Calculated properties

| formula | space group | case | method | remark | result |
|---|---|---|---|---|---|
| Ag2CuSnTe4 | I-42m | (100) surface, 9.2 Å film | DFT-LDA | - | electronic DOS in a window of about ±0.2 eV centered on the Fermi energy 0.477 states/eV per atom |
| (110) AgAl2Mn surface | No. 123 | 9.8 Å film | r2SCAN meta-GGA | doubtful | electronic DOS in a window of about ±0.2 eV centered on the Fermi energy 0.430 states/eV per atom; spin polarisation in the vicinity of the Fermi level -15.37 % |
| CaPbZn | - | (10-10)-cut slab, about 12 Å thick, with Hg for the outermost Zn | r2SCAN meta-GGA | - | electronic DOS in a window of about ±0.2 eV centered on the Fermi energy 0.469 states/eV per atom |
| L10 CoNi | P4/mmm | (110) surface, 6.9 Å film | GGA-PBEsol | - | electronic DOS in a window of about ±0.2 eV centered on the Fermi energy 1.319 states/eV per atom; spin polarisation in the vicinity of the Fermi level -71.20 %; largest single-site spin moment (m_max) 1.921 Bohr magnetons |
| VAu3 | P63/mmc | (10-10) surface, 9.9 Å film | r2SCAN meta-GGA | not the ground state | electronic DOS in a window of about ±0.2 eV centered on the Fermi energy 0.906 states/eV per atom; spin polarisation in the vicinity of the Fermi level 58.24 %; largest single-site spin moment (m_max) 2.512 Bohr magnetons |
| ZrNiAuAl | P-3m1 | - | HSE06 hybrid DFT | - | electronic DOS in a window of about ±0.2 eV centered on the Fermi energy 0.376 states/eV per atom |
| (010) Mo5Nb surface | No. 12 | 6.7 Å film | HSE03 | doubtful | electronic DOS in a window of about ±0.2 eV centered on the Fermi energy 0.764 states/eV per atom |
| IrRhZn4Si2 | - | (11-20) film, about 8 Å thick, with Ru for the outermost Ir | vdW-DF-C09 | - | electronic DOS in a window of about ±0.2 eV centered on the Fermi energy 0.490 states/eV per atom |
| (100) GaNi4Ta surface | No. 12 | 8.5 Å film | vdW-DF2 | - | electronic DOS in a window of about ±0.2 eV centered on the Fermi energy 0.661 states/eV per atom |
| LaRhPdIn2 | P4/nmm | (100) surface, 6.8 Å film | HSE06 hybrid DFT | - | electronic DOS in a window of about ±0.2 eV centered on the Fermi energy 0.502 states/eV per atom |
| AlCr4V | - | (101)-cut slab, about 8 Å thick, with W for the outermost Cr | MS-B86bl | - | electronic DOS in a window of about ±0.2 eV centered on the Fermi energy 0.818 states/eV per atom |
| Nb2W5 | R-3m | - | MGGAC | - | electronic DOS in a window of about ±0.2 eV centered on the Fermi energy 0.389 states/eV per atom |
| (100) In3Rh7 surface | No. 12 | 13.7 Å film | vdW-DF-cx | - | electronic DOS in a window of about ±0.2 eV centered on the Fermi energy 1.341 states/eV per atom |
| (100) Au6Cu3Ga2 surface | No. 2 | 9.1 Å film | GGA-PBEsol | doubtful | electronic DOS in a window of about ±0.2 eV centered on the Fermi energy 0.356 states/eV per atom |
| C2CoSc | - | (100)-cut slab, about 12 Å thick, with Fe for the outermost Co | r2SCAN meta-GGA | doubtful | electronic DOS in a window of about ±0.2 eV centered on the Fermi energy 0.300 states/eV per atom; spin polarisation in the vicinity of the Fermi level -18.29 %; largest single-site spin moment (m_max) 2.587 Bohr magnetons |
| (10-11) Pt2Sn3 surface | No. 167 | 11.1 Å film | HSE06 hybrid DFT | doubtful | electronic DOS in a window of about ±0.2 eV centered on the Fermi energy 0.418 states/eV per atom |
| (100) Mo8Ti surface | No. 12 | 12.0 Å film | SG4 | - | electronic DOS in a window of about ±0.2 eV centered on the Fermi energy 0.647 states/eV per atom |
| BaCu4P2 | No. 12 | - | GGA-PBEsol | - | electronic DOS in a window of about ±0.2 eV centered on the Fermi energy 0.374 states/eV per atom; G_VRH 35.88 GPa; VRH Young's modulus 93.60 GPa; Poisson's ratio (Voigt–Reuss–Hill average) 0.304; longitudinal acoustic velocity (polycrystalline average) 4.444 km/s; polycrystalline shear wave velocity 2.357 km/s |
| (110) Fe5NiPt4 surface | No. 47 | 8.6 Å film | optPBE-vdW | - | electronic DOS in a window of about ±0.2 eV centered on the Fermi energy 0.929 states/eV per atom; spin polarisation in the vicinity of the Fermi level -57.46 %; largest single-site spin moment (m_max) 2.980 Bohr magnetons |
| Sc6MnAs2 | P-62m | (10-10) surface, 18.7 Å film | GGA-PBEsol | - | electronic DOS in a window of about ±0.2 eV centered on the Fermi energy 0.827 states/eV per atom |
| Sc4Pd2Ag | - | (0001) film, about 15 Å thick (on the ordered crystal's own axes) | r2SCAN meta-GGA | - | electronic DOS in a window of about ±0.2 eV centered on the Fermi energy 0.868 states/eV per atom |
| (11-20) CMn2Zn surface | No. 160 | 5.6 Å film | HSE06 hybrid DFT | - | electronic DOS in a window of about ±0.2 eV centered on the Fermi energy 0.282 states/eV per atom; spin polarisation in the vicinity of the Fermi level 15.18 %; largest single-site spin moment (m_max) 3.276 Bohr magnetons |
| NbW | No. 38 | - | GGA-PBEsol | doubtful | electronic DOS in a window of about ±0.2 eV centered on the Fermi energy 0.677 states/eV per atom |
| (110) Ni6Sc2Si surface | No. 12 | 8.6 Å film | BEEF-vdW | - | electronic DOS in a window of about ±0.2 eV centered on the Fermi energy 0.704 states/eV per atom |